Calculations on a surface Ni atom (bonded to 4 Si, and to Mo of the adsorbate; 0.1 Å above the adsorbate-free surface's top heavy atom) beside reacted Mo(CO)6 (split into C5MoO5 (on Ni and Si) and CO (on Ni)) on clean (010) face of orthorhombic NiSi (Pnma, shortest axis b) (surface coverage 0.89 nm⁻²) with r2SCAN ΔSCF on r2SCAN+rVV10 geometries (remark: its lab check passed, but had no case like this; the thin slab distorts; the surface is metastable, as it has a lower form; other products may be lower) yield a ΔBE(Ni 2p3/2) vs. the substrate peak of -0.80 eV, a Ni 2p3/2 initial-state shift vs. the substrate line of -0.81 eV and a Ni 2p3/2 XPS shift due to final-state effects, measured from the substrate's own peak of 0.01 eV.